Calculated properties

Task: estimate the LAK ΔSCF on r²SCAN geometries result for an O atom (of a hydroxyl; neighbours In at 2.18 Å (which has 6 O), In at 2.23 Å (6 O); H at 0.992 Å; 0.99 Å from the defect) at interstitial H (charge -1; as a hydroxyl; nearest metals Zn at 2.6 Å, In at 2.6 Å, In at 2.7 Å, Ga at 3.0 Å and In at 3.4 Å) in non-crystalline InGaZnO4 formed by cooling at 270 kelvin per picosecond (remark: a learned potential made the glass; metals trap two of the electrons, and in HSE06 such forms are almost never as stable as charge +1; without the cell's charged background, about 0.2 eV higher per unit of positive charge).
Answer: ΔBE(O 1s) relative to the O mean in the defect-free film 0.38 eV

Task: estimate the RPBE ΔSCF on r²SCAN+rVV10 geometries result for an O atom (bonded to Ru, and to Ir of the surface; one of 3 alike) of intact adsorbed RuO4 on Ir(111), with a quarter layer of O in fcc hollows (2×2) (coverage 0.98 per nm²) (remark: not checked against measurements; a bond of the surface opens).
Answer: O 1s XPS chemical shift referenced to O bonded to Ru in the free RuO4 molecule after addition of the adsorbate-free surface's work function -3.93 eV

Task: estimate the r²SCAN ΔSCF result for an O atom (neighbours In at 2.03 Å (which has 5 O), Ga at 2.08 Å (4 O), In at 2.14 Å (6 O), In at 2.19 Å (6 O); H at 2.29 Å; 2.29 Å from the defect) at interstitial H (charge -1; as H on metal; nearest metals Ga at 1.8 Å, In at 1.8 Å, Zn at 2.9 Å, In at 3.0 Å and In at 3.3 Å) in amorphous In-Ga-Zn oxide (In:Ga:Zn = 3:1:2) (remark: not checked against measurements; a learned potential made the glass; usually not the lowest form at this charge; without the cell's charged background, about 0.2 eV higher per unit of positive charge).
Answer: ΔBE(O 1s) relative to the O mean in the defect-free film 0.05 eV

Q: What does r²SCAN ΔSCF give for a hydroxyl's O at interstitial H (charge +1) in amorphous In-Zn-O with In:Zn = 1:2 (remark: a learned potential made the glass; without the cell's charged background, about 0.2 eV higher per unit of positive charge; some sites aren't minima in HSE06; some sites include a lasting rearrangement of the glass)?
A: The avg. ΔBE(O 1s) (8 sites, vs. mean O BE of the defect-free film) is 1.70 eV, the lowest of 8 site-resolved oxygen 1s binding-energy shifts, with the oxygen mean in the defect-free film taken as zero is 1.23 eV and the shift in O 1s core-electron binding energy (ΔCEBE) from the O average of the film without defects, maximum of 8 sites is 2.34 eV.

Task: estimate the HSE06 ΔSCF on r²SCAN geometries result for O_i–O_i in sapphire (alumina) (charge 0, atom: O with 4 Al at 1.80 to 2.12 Å and 1 O at 2.19 Å, 2.5 Å from the defect) (remark: such values missed their lab check).
Answer: O 1s core-level shift relative to the perfect crystal -0.58 eV

Task: estimate the r²SCAN ΔSCF result for an O atom (neighbours Ga at 1.84 Å (which has 4 O), Ga at 1.89 Å (4 O), In at 2.23 Å (5 O); 2.31 Å from the defect) at interstitial H (charge -1; as H on metal; nearest metals Ga at 1.6 Å, In at 1.8 Å, Ga at 3.3 Å, In at 3.3 Å and In at 3.5 Å) in amorphous In-Ga-O with In:Ga = 1:1 (remark: not checked against measurements; a learned potential made the glass; usually not the lowest form at this charge; includes a lasting rearrangement of the glass; without the cell's charged background, about 0.2 eV higher per unit of positive charge).
Answer: ΔBE(O 1s) relative to the O mean in the defect-free film -0.21 eV

Task: estimate the HSE06 ΔSCF on r²SCAN+rVV10 geometries result for an O atom (bonded to H and C; donating an H bond to O) of intact adsorbed HCOOH on clean (101)-oriented anatase-type TiO2 surface (adsorbate coverage of 0.86 per nm²) (remark: not checked against measurements).
Answer: O 1s BE shift (ref. O bound to H and C in HCOOH gas) -1.52 eV

Q: What does HSE06 ΔSCF give for an O atom (bonded to 2 Si at 1.63 to 1.65 Å with an angle of 143°; 4.8 Å from the defect's centre; 0.6 Å into the amorphous SiO2 from the interface) at a regular Si-Si bond with added S (charge 0; 1.6 Å into the Si from the interface) in a stack of SiO2-covered Si(001) (model #2) (remark: atoms' shifts narrowly missed their lab check; one small model of the interface; the passivant doesn't stay bonded at the defect; the named bond stays whole, and another breaks)?
A: The EB − ⟨EB⟩ for O 1s (average taken inside the amorphous SiO2 without the defect) is -0.89 eV.

Task: estimate the PBEsol ΔSCF on HSE06 geometries result for the mean line of the regular O atoms inside the amorphous SiO2 on the channel's lower face in a stack of film of Hf0.5Zr0.5O2 on SiO2-covered Si(001) (remark: one small model of the interface; includes this model's interface dipole).
Answer: O 1s BE shift (vs. mean line inside the a-SiO2 on top of the channel) -0.03 eV

Task: estimate the r²SCAN ΔSCF on r²SCAN+rVV10 geometries result for an O atom (in O2S; bonded to S, and to Si of the surface) of reacted SO2 (inserted into a surface Si-Si bond) on Cl-terminated Si(100)-(2×1) (one Cl per dimer atom) (adsorbate coverage of 0.85 per nm²) (remark: not checked against measurements; other products may be lower).
Answer: ΔBE(O 1s) vs. O bonded to S in SO2(g) -2.40 eV, ΔBE_initial(O 1s) vs. O bonded to S in SO2(g) 0.41 eV and final-state component ΔE_final of the O 1s shift from O bonded to S in SO2 gas -2.81 eV

Q: What does PBEsol ΔSCF on r²SCAN geometries give for v_N–O_N in gallium nitride (charge 0, atom: O with 4 Ga at 1.93 to 2.20 Å, part of the defect) (remark: such values missed their lab check)?
A: The O 1s XPS chemical shift vs. O on the N site (q = +1) is -1.03 eV.

Q: What does r²SCAN ΔSCF on HSE06 geometries give for an O atom (bonded to 2 Si at 1.68 to 1.70 Å and 1 Hf at 2.38 Å; 1.6 Å into the amorphous SiO2 from the SiO2/HfO2 interface nearest the channel's lower face) in a stack of HfO2/SiO2 on Si(001) (model 2) (remark: atoms' shifts narrowly missed their lab check; one small model of the interface)?
A: The O 1s BE shift (vs. mean line inside the a-SiO2 on top of the channel) is 0.60 eV.

Task: estimate the HSE06 ΔSCF on r²SCAN geometries result for an O atom (neighbours Ga at 1.89 Å (which has 4 O), Ga at 2.02 Å (5 O), In at 2.19 Å (7 O), In at 2.23 Å (6 O)) in amorphous In-Ga oxide (In:Ga = 2:1) (defect-free, quenched sample 2) (remark: not checked against measurements; a learned potential made the glass).
Answer: ΔBE(O 1s) relative to the O mean in the defect-free film 0.77 eV

Task: estimate the PBEsol ΔSCF on HSE06 geometries result for an O atom (bonded to 2 Si at 1.62 to 1.64 Å with an angle of 136°; 2.9 Å from the defect's centre; 6.3 Å into the amorphous SiO2 from the interface) at an O vacancy with added NH (charge 0; 6.3 Å into the amorphous SiO2 from the interface) in a stack of simulation model 2 of a non-crystalline SiO2 layer over non-crystalline InGaZnO4 (remark: atoms' shifts narrowly missed their lab check; one small model of the interface).
Answer: O 1s core-level shift relative to the same atom in the defect-free structure -0.20 eV, O 1s initial-state shift referenced to the same atom without the defect -0.13 eV and final-state contribution to the O 1s core-level shift relative to the same atom without the defect -0.07 eV

Task: estimate the HSE06 ΔSCF on r²SCAN geometries result for an O atom (neighbours Ga at 1.79 Å (which has 4 O), Zn at 1.92 Å (4 O), In at 2.13 Å (5 O); 2.84 Å from the defect) at an O vacancy holding one H (charge +1; as H on metal; the missing O was bonded to 2 In and 1 Ga; nearest metals In at 2.0 Å, In at 2.1 Å, Ga at 3.0 Å, In at 3.3 Å and Zn at 3.3 Å) in amorphous indium gallium zinc oxide with an atomic ratio of In:Ga:Zn = 1:2:1 (remark: not checked against measurements; a learned potential made the glass; without the cell's charged background, about 0.2 eV higher per unit of positive charge).
Answer: ΔBE(O 1s) relative to the O mean in the defect-free film 0.31 eV

Task: estimate the r²SCAN ΔSCF on r²SCAN+rVV10 geometries result for an O atom (bonded to H and C, and to Ti of the surface; donating an H bond to O) of intact adsorbed acetylacetone (enol) on clean TiN(100) (adsorbate coverage of 0.86 per nm²) (remark: not checked against measurements).
Answer: core-level O 1s binding-energy shift (relative to O bonded to H and C in gaseous Hacac, after adding the adsorbate-free surface's work function) -3.21 eV, initial-state part of the O 1s shift (relative to O bonded to H and C in gaseous Hacac, after adding the adsorbate-free surface's work function) -0.84 eV and final-state (screening) part of the O 1s shift (relative to O bonded to H and C in gaseous Hacac, after adding the adsorbate-free surface's work function) -2.37 eV

Task: estimate the r²SCAN ΔSCF result for an O atom (neighbours Ga at 1.86 Å (which has 4 O), Ga at 1.88 Å (4 O), Ga at 1.92 Å (4 O)) in amorphous In-Ga-Zn oxide (In:Ga:Zn = 1:4:1) (defect-free, quenched sample 2) (remark: not checked against measurements; a learned potential made the glass).
Answer: ΔBE(O 1s) relative to the O mean in the defect-free film 0.46 eV

Task: estimate the r²SCAN ΔSCF result for an O atom (neighbours Zn at 1.91 Å (which has 4 O), Zn at 1.94 Å (4 O), In at 2.01 Å (5 O); 3.25 Å from the defect) at an O vacancy (charge +2; the missing O was bonded to 1 In, 1 Ga and 1 Zn; nearest metals Zn at 2.2 Å, In at 2.2 Å, Ga at 2.3 Å, Zn at 3.3 Å and In at 3.4 Å) in amorphous indium gallium zinc oxide with an atomic ratio of In:Ga:Zn = 4:2:3 (remark: not checked against measurements; a learned potential made the glass; without the cell's charged background, about 0.2 eV higher per unit of positive charge).
Answer: ΔBE(O 1s) relative to the O mean in the defect-free film -0.97 eV

Task: estimate the PBEsol ΔSCF on r²SCAN geometries result for Sb on Si's site in Si2N2O in Cmc21 (charge +1, atom: O with 1 Si at 1.66 Å and 1 Sb at 1.87 Å, 1.9 Å from the defect) (remark: such values missed their lab check).
Answer: O 1s core-level shift relative to the perfect crystal 0.85 eV

Task: estimate the HSE06 ΔSCF on r²SCAN+rVV10 geometries result for an O atom (bonded to Mo) of intact adsorbed MoO2Cl2 on bare Ge(100) in the p(2×2) buckled-dimer reconstruction (adsorbate coverage of 0.78 per nm²) (remark: not checked against measurements; less sure, as electrons probably drifted into a level that the hole pulls down).
Answer: ΔBE(O 1s) vs. O bonded to Mo in MoO2Cl2(g) -2.74 eV

Q: What does HSE06 ΔSCF on r²SCAN geometries give for an O atom (of a hydroxyl; neighbours Zn at 2.01 Å (which has 4 O), In at 2.25 Å (5 O), In at 2.27 Å (6 O); H at 0.989 Å; 0.99 Å from the defect) at interstitial H (charge -1; as a hydroxyl; nearest metals Zn at 2.6 Å, In at 2.7 Å, In at 2.8 Å, In at 3.0 Å and Ga at 3.2 Å) in amorphous indium gallium zinc oxide with an atomic ratio of In:Ga:Zn = 2:2:1 (remark: a learned potential made the glass; metals trap two of the electrons, and in HSE06 such forms are almost never as stable as charge +1; includes a lasting rearrangement of the glass; without the cell's charged background, about 0.2 eV higher per unit of positive charge)?
A: The ΔBE(O 1s) relative to the O mean in the defect-free film is 0.85 eV.

Task: estimate the r²SCAN ΔSCF result for an O atom (neighbours In at 2.07 Å (which has 4 O), In at 2.13 Å (5 O), In at 2.16 Å (5 O); 2.73 Å from the defect) at an O vacancy holding two H (charge 0; as two H on metals; the missing O was bonded to 4 In; nearest metals In at 2.0 Å, In at 2.1 Å, In at 2.9 Å, In at 3.2 Å and In at 3.6 Å) in amorphous-phase In2O3 (remark: not checked against measurements; a learned potential made the glass; the structure isn't a minimum in HSE06).
Answer: ΔBE(O 1s) relative to the O mean in the defect-free film -0.33 eV

Task: estimate the r²SCAN ΔSCF result for an O atom (neighbours Ga at 1.80 Å (which has 5 O), Ga at 1.89 Å (6 O), In at 2.14 Å (6 O)) in amorphous In-Ga oxide (In:Ga = 1:2) (defect-free, quenched sample 2) (remark: not checked against measurements; a learned potential made the glass).
Answer: ΔBE(O 1s) relative to the O mean in the defect-free film -0.49 eV

Task: estimate the PBEsol ΔSCF on r²SCAN+rVV10 geometries result for an O atom (in C9H10O2Ru; bonded to C) of reacted RuCpEt(CO)2 (inserted into a surface Si-N bond) on Si3N4 (amorphous, 4.3 NH2 + 4.3 NH per nm²) (adsorbate coverage of 0.86 per nm²) (remark: not checked against measurements; one small patch, and a learned potential made the glass; the surface is metastable, as it has a lower form; other products may be lower).
Answer: core-level O 1s binding-energy shift (relative to O bonded to C in gaseous RuCpEt(CO)2) -2.51 eV

Task: estimate the r²SCAN ΔSCF on r²SCAN+rVV10 geometries result for an O atom (in Cl3H2HfO3Ti; bonded to Ti and Hf) of the adsorbed product of the step Hf-O-H* + TiCl4 → Hf-O-TiCl3* + HCl (earlier: HfCl4 binds at O-H and loses Cl as HCl, then H2O replaces the grafted group's Cl with OH, releasing HCl (three times)) on low-cristobalite SiO2 (101) facet terminated by single silanols at 4.9/nm² (adsorbate coverage of 0.61 per nm²) (remark: not checked against measurements; the product may have lower forms).
Answer: O 1s chemical shift referenced to the oxygen atom bonded to 2 H in the free H2O molecule -3.34 eV, initial-state part of BE(O 1s) − BE(1s of O bonded to 2 H in H2O gas) 0.54 eV and final-state contribution to the O 1s core-level shift relative to O bonded to 2 H in gas-phase H2O -3.88 eV

Q: What does HSE06 ΔSCF on r²SCAN geometries give for an O atom (of a hydroxyl; neighbours Ga at 2.05 Å (which has 5 O), Ga at 2.09 Å (6 O), In at 2.38 Å (5 O); H at 0.969 Å; 0.97 Å from the defect) at interstitial H (charge -1; as a hydroxyl; nearest metals Ga at 2.3 Å, Ga at 2.4 Å, Ga at 2.5 Å, In at 2.5 Å and In at 2.8 Å) in amorphous indium gallium zinc oxide with an atomic ratio of In:Ga:Zn = 2:3:1 (remark: a learned potential made the glass; it may ionize in a larger cell; metals trap two of the electrons, and in HSE06 such forms are almost never as stable as charge +1; without the cell's charged background, about 0.2 eV higher per unit of positive charge)?
A: The ΔBE(O 1s) relative to the O mean in the defect-free film is 0.35 eV.

Task: estimate the r²SCAN ΔSCF result for N_i–Si_Hf in monoclinic hafnium oxide in #14 (charge +1, atom: O with 1 N at 1.42 Å and 2 Hf at 2.11 to 2.26 Å, 1.4 Å from the defect) (remark: such values missed their lab check).
Answer: ΔEB(O 1s) relative to the same site in the perfect lattice 2.08 eV, O 1s XPS chemical shift vs. the mean of all oxygen sites in the defect-free crystal 1.83 eV, initial-state contribution to the O 1s core-level shift relative to the same site in the perfect crystal 1.92 eV and screening contribution to the O 1s binding-energy shift with respect to the corresponding site in the pristine crystal 0.16 eV

Task: estimate the PBEsol ΔSCF on r²SCAN+rVV10 geometries result for an O atom (bonded to C, and to 2 Mo of the surface) of intact adsorbed acetic acid on Mo(110), with half a layer of O in threefold hollows (2×1) (coverage 0.89 per nm²) (remark: not checked against measurements).
Answer: O 1s XPS chemical shift referenced to O bonded to C in the free AcOH molecule after addition of the adsorbate-free surface's work function -0.14 eV

Q: What does LAK ΔSCF on r²SCAN geometries give for an O atom (neighbours Ga at 1.85 Å (which has 4 O), Ga at 1.94 Å (5 O), Ga at 2.01 Å (5 O)) in amorphous Ga-Zn oxide (Ga:Zn = 1:1) (defect-free, quenched sample 2) (remark: not checked against measurements; a learned potential made the glass)?
A: The ΔBE(O 1s) relative to the O mean in the defect-free film is -0.01 eV.

Q: What does r²SCAN ΔSCF give for an O atom (bonded to 1 Ti at 1.78 Å and 1 Hf at 1.96 Å with an angle of 127°; 1.6 Å into the monoclinic HfO2(010) from the electrode's outer plane) in a stack of m-HfO2(010) with TiN(001) top and bottom electrodes and 7.5 additional O atoms per nm² (remark: atoms' shifts narrowly missed their lab check; one small model of the interface; the shift's zero is unsure by a few tenths of an eV)?
A: The O 1s core-electron binding energy shift (ΔCEBE), zeroed at the mean 3 to 5.5 Å from the metal in the monoclinic HfO2(010) layer is -1.22 eV.

Task: estimate the r²SCAN ΔSCF result for an O atom (neighbours Zn at 1.89 Å (which has 3 O), Zn at 1.94 Å (3 O), Zn at 1.99 Å (4 O), In at 2.23 Å (6 O); 3.45 Å from the defect) at an O vacancy (charge +2; the missing O was bonded to 4 Zn; nearest metals Zn at 2.1 Å, Zn at 2.5 Å, Zn at 2.6 Å, Zn at 2.7 Å and Zn at 3.7 Å) in amorphous In-Zn-O with In:Zn = 1:5 (remark: not checked against measurements; a learned potential made the glass; includes a lasting rearrangement of the glass; without the cell's charged background, about 0.2 eV higher per unit of positive charge).
Answer: ΔBE(O 1s) relative to the O mean in the defect-free film 0.67 eV

Task: estimate the r²SCAN ΔSCF on HSE06 geometries result for an O atom (bonded to 1 Zn at 1.98 Å and 3 In at 2.08 to 2.16 Å; 6.6 Å into the amorphous In3GaZn2O8 from the interface) in a stack of a-Al2O3-coated a-In3GaZn2O8 (remark: atoms' shifts narrowly missed their lab check; one small model of the interface).
Answer: O 1s CLS vs. mean BE inside a-In3GaZn2O8 0.01 eV